DFT-PBE predicts that the (001) surface of karrooite (magnesium dititanate) (Cmcm) (5.1 Å film) has a mean nearest-neighbor separation of 1.825 Å, a film thickness measured between the outermost atomic centers of 4.138 Å and a shortest interatomic distance d_min of 1.689 Å.
DFT (LDA) predicts that a 2D form of MoSeS (molybdenum sulfide selenide) has a mean nearest-neighbor separation of 2.414 Å, a thickness between the outermost atoms of 3.406 Å, a length of lattice vector a of 3.177 Å, a b of 5.491 Å, an average bond length from S to its 3 closest atoms of 2.372 Å and an average bond length from Se to its 3 closest atoms of 2.502 Å.
DFT-PBEsol predicts that the (10-10) surface of alpha-silver gallium oxide (5.2 Å film) has a mean nearest-neighbor separation of 1.904 Å, a film thickness measured between the outermost atomic centers of 5.973 Å and a shortest interatomic distance d_min of 1.742 Å.
DFT (LDA) gives a (100)-oriented film of VO2 (vanadium dioxide) (about 11 Å thick, with Se for the outermost O) a mean nearest-neighbor separation of 1.902 Å, a thickness between the outermost atoms of 12.50 Å and a nearest-neighbor distance between a substituted site and the rest of the film of 2.411 Å.
DFT-PBEsol predicts that the (010) surface of PtNiGe2 (P21/m) (5.4 Å film) has a mean nearest-neighbor separation of 2.357 Å, a film thickness measured between the outermost atomic centers of 3.573 Å and a shortest interatomic distance d_min of 2.296 Å.
DFT-PBE predicts that the (010) surface of TaNbN2 (Pmc21) (17.2 Å film) has a mean nearest-neighbor separation of 2.029 Å, a film thickness measured between the outermost atomic centers of 15.63 Å and a shortest interatomic distance d_min of 1.964 Å.
DFT-r2SCAN gives the (10-10) surface of hexagonal cadmium telluride (11.9 Å film) a mean nearest-neighbor separation of 2.791 Å, a film thickness measured between the outermost atomic centers of 9.905 Å and a shortest interatomic distance d_min of 2.719 Å.
PBE+D3(BJ) gives a 2D form of CaPb3I8 (P-3m1) (2 layers) a mean nearest-neighbor separation of 3.177 Å, a thickness between the outermost atoms of 10.77 Å and an average layer-to-layer distance of 6.966 Å.
DFT-PBEsol predicts that the (010) surface of PbBi (P21/m) (17.9 Å film) has a mean nearest-neighbor separation of 3.233 Å, a film thickness measured between the outermost atomic centers of 15.68 Å and a shortest interatomic distance d_min of 3.060 Å.
DFT-PBEsol predicts that the (110) surface of Co2Pd (I4/mmm) (9.2 Å film) has a mean nearest-neighbor separation of 2.401 Å, a film thickness measured between the outermost atomic centers of 7.601 Å and a shortest interatomic distance d_min of 2.287 Å.
DFT-PBEsol gives the (10-10) surface of Zr2NbN3 (P-3m1) (8.3 Å film) a mean nearest-neighbor separation of 2.115 Å, a film thickness measured between the outermost atomic centers of 6.983 Å and a shortest interatomic distance d_min of 1.955 Å.
DFT-PBEsol gives the (11-20) surface of WC-type molybdenum phosphide (9.6 Å film) a mean nearest-neighbor separation of 2.406 Å, a film thickness measured between the outermost atomic centers of 8.290 Å and a shortest interatomic distance d_min of 2.358 Å.
DFT-PBEsol predicts that the (11-20) surface of InScZnO4 (R3m) (8.5 Å film) has a mean nearest-neighbor separation of 1.985 Å, a film thickness measured between the outermost atomic centers of 6.964 Å and a shortest interatomic distance d_min of 1.877 Å.
DFT-PBEsol gives the (010) surface of CoB4 (cobalt tetraboride) (Pnnm) (5.3 Å film) a mean nearest-neighbor separation of 1.742 Å, a film thickness measured between the outermost atomic centers of 4.632 Å and a shortest interatomic distance d_min of 1.643 Å.
DFT-PBE gives the (001) surface of scheelite-type CaMoO4 (I41/a) (8.7 Å film) a mean nearest-neighbor separation of 1.887 Å, a film thickness measured between the outermost atomic centers of 7.680 Å and a shortest interatomic distance d_min of 1.761 Å.
DFT-PBEsol gives the (11-20) surface of AgCd (P-6m2) (10.5 Å film) a mean nearest-neighbor separation of 2.837 Å, a film thickness measured between the outermost atomic centers of 9.103 Å and a shortest interatomic distance d_min of 2.800 Å.